Computed values

transition-state theory on r2SCAN+rVV10 predicts that SiH3Cl adsorbed on amorphous SiO$_{2}$ with 4.1×10¹⁴ OH/cm² (1.45 nm² cell) (remark: not checked against measurements; one patch of a glass that a learned potential made; the slab has a lower form) has an Arrhenius activation energy of molecular desorption at 250 °C of 0.43 eV, a log10 of the attempt frequency for molecular desorption in s⁻¹ at 250 °C of 15.2, a log10 k$_{des}$ (k$_{des}$ in s⁻¹) for desorption of the intact molecule at 150 °C of 10.0, a log10 k$_{des}$ (k$_{des}$ in s⁻¹) for desorption of the intact molecule at 250 °C of 11.0, a log10 k$_{des}$ (k$_{des}$ in s⁻¹) for desorption of the intact molecule at 350 °C of 11.7 and a log10 k$_{des}$ (k$_{des}$ in s⁻¹) for desorption of the intact molecule at 450 °C of 12.1.

transition-state theory on optB88-vdW//r2SCAN+rVV10 gives bis(ethylcyclopentadienyl)ruthenium adsorbed on a full inhibitor layer of HCOOH (bound by HCOOH + NH2* → CHO2* + NH3; 4.3 per nm²) on a-Si$_{3}$N$_{4}$ surface bearing 4.3 NH$_{2}$ groups and 4.3 NH groups per nm² (1.16 nm² cell) (remark: not checked against measurements; one patch of a glass that a learned potential made; the slab has a lower form; with estimated vibrations) an Arrhenius activation energy of molecular desorption at 250 °C of 1.21 eV, a log10 k$_{des}$ (k$_{des}$ in s⁻¹) for desorption of the intact molecule at 150 °C of 3.9, a log10 k$_{des}$ (k$_{des}$ in s⁻¹) for desorption of the intact molecule at 250 °C of 6.6 and a log10 k$_{des}$ (k$_{des}$ in s⁻¹) for desorption of the intact molecule at 350 °C of 8.5.